Computed values

r2SCAN+rVV10 predicts that NiAuSn (I4/mmm) (-0.75% uniaxial strain along [100]) has a density of states N(E) averaged over approximately E_F ± 0.2 eV of 0.628 states/eV per atom, an elastic strain energy of 0.318 meV atom⁻¹ and a uniaxial stress (tension positive) of -0.775 GPa. r2SCAN predicts that In₃Ga₂Al₂As₇ (R3m, no. 160) has a computed bandgap energy of 0.6 eV. TM predicts that Rb₂PdF₂Cl₂ (Pmm2, no. 25) (remark: doubtful) has a harmonic mean of the directional hole effective masses of 2.107 mₑ. PBEsol predicts that SrCuYS₃ (Cmcm, no. 63) has an average electron effective mass of 0.69 mₑ. r2SCAN predicts that HfCoCuSi₂ (I-4m2, no. 119) has a formation energy of -0.5 eV/atom. r2SCAN predicts that Heusler FeCo2Sn (Fm-3m) has a mean atomic volume of 13 A^3/atom. PBEsol gives SiO₂ (I-42d, no. 122) (uniaxially strained by +2% along [110]) an ε_s of 4. Measurements on unstrained SiO2 (amorphous, vitreous silica) find a static permittivity of 4. rVV10 predicts that C₂N₂ (Pbca, no. 61) (under 3 GPa pressure) has a lowest zone-center optical phonon frequency (negative if imaginary) of 65.31 cm⁻¹. SevenNet-0 (machine-learned potential) gives BaAg2SiS4 (I222) (on the lattice of BaAg2SiSe4) a lowest zone-center optical phonon frequency (negative if imaginary) of 25.87 cm⁻¹. HSE06 predicts that Ru3Cu2Ag (P3m1) has a computed bandgap energy of 0.0 eV. PBEsol gives AgAlSiTe₂Se₂ (C2, no. 5) a mean atomic volume of 27 A^3/atom. optPBE-vdW gives IrSF (P3m1, no. 156) (under 2 GPa pressure) a computed bandgap energy of 1.1 eV.